crystal; system; functional; remark; Bader charge on the reacting H atom in the transition state [e]; Bader charge on the reacting Ru atom in the transition state [e]
hydroxylated monoclinic HfO2(-111), with 2.3 terminal OH and 2.3 bridging OH per nm²; reaction O-H* + RuO4 → O-RuO3(OH)*, 1.31 nm² cell; r2SCAN+rVV10; "the reference surface relaxed to a lower form; the surface rearranged as it relaxed"; 0.61; 2.42